DFT results

amorphous InGaZnO4 of low density (4.75 g/cm³), H atom (of a hydroxyl; nearest O at 1.006 and 1.58 Å; its O has Ga at 1.82 Å (which has 4 O), In at 2.24 Å (6 O)) at interstitial H (charge -1; as a hydroxyl; nearest metals Ga at 2.4 Å, In at 2.5 Å, In at 2.6 Å, In at 2.8 Å and Ga at 3.0 Å) / HSE06 on r2SCAN geometries (remark: such values missed their lab check, which had only other elements; a learned potential made the glass; it may ionize in a larger cell; metals trap two of the electrons, and in HSE06 such forms are almost never as stable as charge +1) / nuclear quadrupole coupling constant C_Q of ²H 0.171 MHz / η (EFG) 0.06